First-principles data

Calculations on the (100) Mo1 Nb6 surface (C2/m) (10.2 Å film) with PET-OMAD-S (machine-learned potential) yield a surface energy of 2.40 J/m².